Simulation summary

Ga4S3Te3 [Immm] by MACE-MPA-0 (machine-learned potential) (remark: doubtful: it relaxed to a cell whose proportions differ from the given one's by over 8%) → frequency of the lowest Γ-point optical mode (negative values denote imaginary frequencies) -101.9 cm⁻¹